We ran HISS on rhombohedral Bi4As3 (bismuth arsenide) (space group R-3m) and found that its mean density of states in a window of roughly ±0.4 eV centred on E_F is 0.446 states/eV per atom. We ran DFT-LDA on the v_Sc^0 defect in trigonal intermetallic ScTiIr (space group P31m) (27 atoms/cell) and found that its mean density of states in a window of roughly ±0.4 eV centred on E_F is 1.066 states/eV per atom. We ran r2SCAN+SOC on the v_Sn^0 defect (site 2 of 6) in orthorhombic Sn3Ge3Si (space group Imm2) (28 atoms/cell) and found that its mean density of states in a window of roughly ±0.4 eV centred on E_F is 0.186 states/eV per atom. We ran r2SCAN meta-GGA on the Y_La defect in trigonal intermetallic Mg3La3PdAu2 (space group P31m) (1 out of 9) and found that its mean density of states in a window of roughly ±0.4 eV centred on E_F is 0.793 states/eV per atom. We ran HSE06 hybrid DFT on a neutral Mg-on-Ga antisite in Mg2FeGa3 (space group P63/mmc) (36-atom cell) and found that its mean density of states in a window of roughly ±0.4 eV centred on E_F is 0.269 states/eV per atom, its spin polarisation near the Fermi level is -14.74 %, its cell spin magnetic moment is 12.92 μB and its largest single-site spin moment (m_max) is 2.678 μB. We ran r2SCAN meta-GGA on a neutral Al-on-Fe antisite (next to 6 Fe) in Nb3Fe7CoAl (space group P3m1) (36-atom cell) (remark: not the ground state) and found that its mean density of states in a window of roughly ±0.4 eV centred on E_F is 0.761 states/eV per atom, its spin polarisation near the Fermi level is 18.98 %, its cell spin magnetic moment is 46.01 μB and its largest single-site spin moment (m_max) is 2.544 μB. When the Sb_Se defect (site 5 of 5) in trigonal Hf3TiSe5Te3 (space group P3m1) (20% Sb doping) is calculated with r2SCAN+D3(BJ), the mean density of states in a window of roughly ±0.4 eV centred on E_F is 0.292 states/eV per atom. When the (001) surface of Sr2Pd (space group Pnma) (4.8 Å film) is calculated with r2SCAN meta-GGA, the mean density of states in a window of roughly ±0.4 eV centred on E_F is 0.730 states/eV per atom. When the v_Sb^0 defect in monoclinic Ga2AsSb (space group P2_1) (32 atoms/cell) is calculated with SOGGA, the mean density of states in a window of roughly ±0.4 eV centred on E_F is 0.389 states/eV per atom. We ran HSE06 hybrid DFT on the Al_Ge defect (4-fold site) in tetragonal Sr2ScIr4Ge3 (strontium scandium iridium germanide) (space group P-4m2) (1 out of 12) and found that its mean density of states in a window of roughly ±0.4 eV centred on E_F is 0.280 states/eV per atom. When the La_i^0 defect in orthorhombic La3Pt4Ge2Si2 (space group Immm) (33 atoms/cell) is calculated with SOGGA11, the mean density of states in a window of roughly ±0.4 eV centred on E_F is 0.600 states/eV per atom. When a neutral Si vacancy (next to 3 Co and 6 V) in VCoSi (space group P-62m) (27-atom cell) is calculated with DFT (PBEsol), the mean density of states in a window of roughly ±0.4 eV centred on E_F is 1.070 states/eV per atom, the spin polarisation near the Fermi level is 11.29 % and the largest single-site spin moment (m_max) is 0.412 μB. When the He_i^0 defect in monoclinic intermetallic SrMg7Al5 (space group Cm) (26 atoms/cell) is calculated with OFR2, the mean density of states in a window of roughly ±0.4 eV centred on E_F is 0.385 states/eV per atom. When monoclinic In3Ga3P2Sb4 (space group Cm) is calculated with DFT (PBEsol), the mean density of states in a window of roughly ±0.4 eV centred on E_F is 0.124 states/eV per atom. When monoclinic Ta3WS7Se (space group Cm) is calculated with BEEF-vdW, the mean density of states in a window of roughly ±0.4 eV centred on E_F is 0.514 states/eV per atom. We ran r2SCAN-L on the v_Pd^0 defect (site 1 of 5) in tetragonal intermetallic ZrPd12Bi3 (space group P4/mmm) (32 atoms/cell) and found that its mean density of states in a window of roughly ±0.4 eV centred on E_F is 0.544 states/eV per atom.